Computed values

[r²SCAN+rVV10] Rb₄NaNp₃S₈ (space group R3̄m, No. 166): transport spin polarization Pt = 100 %
[r²SCAN] CeCrOSe₂ (space group C2/m, No. 12): Ce 5d partial density of states at the Fermi level per eV per Ce atom = 0.025, Ce 4f partial density of states at the Fermi level per eV per Ce atom = 1.96, Cr 3d partial density of states at the Fermi level per eV per Cr atom = 0.13, O 2p partial density of states at the Fermi level per eV per O atom = 0.005, Se 4p partial density of states at the Fermi level per eV per Se atom = 0.039